First-principles data

gas-phase reaction Ru(cyclo[CHCHCHCHN])(EtCp) + Si(NH2)4 → Ru(NHSi(NH2)3)(EtCp) + cyclo[CHCHCHCHNH], second reactant: a molecular model of an amino group; surface modeled: silicon nitride
functional: transition-state theory with Eckart tunneling on ωB97M-V//ωB97X-D3(BJ)
remark: not checked against measurements; another of the model's groups binds in the highest saddle, which may lie too low
log10(k∞/cm³ molecule⁻¹ s⁻¹) at 100 °C: -29.0
log10(k∞/cm³ molecule⁻¹ s⁻¹) at 200 °C: -26.2
log10(k∞/cm³ molecule⁻¹ s⁻¹) at 300 °C: -24.3
log10(k∞/cm³ molecule⁻¹ s⁻¹) at 400 °C: -23.0

bond scission of adsorbed CH3CHCH2 that gives CH3CCH2* and H* on copper (111)
functional: RPBE//rev-vdW-DF2
apparent activation energy relative to the gas-phase reactant: 1.81 eV

4H-CSi (P63mc), O_i–O_i, 4H polytype, charge -1, spin 1/2, about C1 symmetry, nucleus: O with 3 Si at 1.75 to 1.91 Å, part of the defect, 2.1 Å from the atom with the most spin
functional: r²SCAN on HSE06 geometries
remark: this charge is never the stable one
e²qQ/h for ¹⁷O: -5.14 MHz
site spin magnetisation (Voronoi-cell integration): 0.264 electrons

diamond cubic Si, N_i–Bi_Si, charge +2, atom: N with 3 Si at 1.71 to 1.78 Å, part of the defect
functional: PBEsol ΔSCF on r²SCAN geometries
remark: such values missed their lab check; one k-point can split like atoms by about 0.3 eV
N 1s BE shift referenced to the nitrogen-on-silicon defect with charge -1: 0.81 eV